Formula & Case & Theory & Remark & Classical capture barrier from the configuration-coordinate curves (hole capture at charge +2) [eV] & Marcus capture barrier (hole capture at charge +2) [eV] \\
\hline
m-HfO2 & tellurium substitutional on oxygen, oxygen site having 3 hafnium neighbours, mean distance 2.08 Å, excess of spin-up over spin-down worth 1 μB at charge +3 and 0 μB at charge +2, charge +3 relaxed to a metastable form & r²SCAN & it has rearranged away from the named sites; one charge is never the lowest (negative U); the host also self-traps holes; such barriers missed their lab check, and real ones can be far lower & 0.03 & 0.02 \\